First-principles data

orthorhombic LaZnGe (Cmcm) | rev-vdW-DF2 | DOS within ~0.4 eV of EF: 0.604 states/eV per atom